Calculated properties

Within GGA-PBEsol, Li replacing Cu in AlCu (P$\bar{6}$m2) (sublattice concentration 1/18) is found to have an energy of substitution of -0.06 eV.
Within GGA-PBE, a neutral C interstitial in Li (Im-3m) (54-atom cell) is found to have a N(E) within ~0.4 eV of E$_{F}$ of 0.467 states/eV per atom.
The (010) surface of Mg3Cu5 (Amm2) (6.0 Å film) was studied in GGA-PBEsol (remark: doubtful: the k-mesh, or the interpolation on it, may be too coarse), where its N(E) within ~0.2 eV of E$_{F}$ equals 0.437 states/eV per atom.
CoPd$_{3}$Ag$_{5}$Sn$_{3}$ (P3m1) was studied in GGA-PBEsol, where its crystal density equals 10.52 g/cm3, its mean nearest-neighbour distance equals 2.703 Å, its length of lattice vector a equals 4.554 Å, its c lattice constant equals 11.20 Å, its mean separation ⟨d⟩ between cobalt and its 8 closest neighbors equals 2.749 Å and its mean separation ⟨d⟩ between palladium and its 8 closest neighbors equals 2.772 Å.
The (110) face of zinc blende gallium phosphide (7.8 Å thick film) was studied in GGA-PBE, where its E$_{vac}$ − E$_{CBM}$ equals 4.08 eV. As measured, the (110) surface of GaP (F-43m) has an electron affinity of 3.45 eV (single crystal, (110) face, cleaved surface, approximate preliminary value, photoemission).
The (110) surface of C49 HfSi2 (Cmcm) (3.6 Å film) was studied in r²SCAN, where its electron work function equals 3.21 eV. Measurements on HfSi2 (Cmcm) find a work function of 4.51 eV (298 K).
Within vdW-DF, the (001) face of Mg$_{4}$Sb$_{2}$O (I4/mmm) (14.4 Å thick film) (remark: doubtful: it includes the strain energy of another functional's geometry) is found to have a surface energy per unit area of 0.46 J m⁻².
TiTaRu2 (Fm-3m) was studied in GGA-PBE, where its E$_{f}$ equals -0.54 eV atom⁻¹.
The (100) face of tetragonal rutile vanadium dioxide (6.9 Å thick film) was studied in GGA-PBE, where its electron work function equals 5.81 eV. Experiment gives VO2 (P21/c) a work function of 4.81 eV.
The (100) surface of NbTiO4 (Cmmm) (13.4 Å film) was studied in GGA-PBE, where its electron work function equals 4.73 eV.
Y$_{2}$ScSb$_{3}$ (Immm) was studied in GGA-PBEsol, where its N(E) within ~0.4 eV of E$_{F}$ equals 0.186 states/eV per atom.
Hf$_{3}$Zn$_{2}$CoGa$_{3}$ (P$\bar{6}$) was studied in PET-OMat-S (machine-learned potential), where its Debye temperature from elastic constants equals 239.0 K.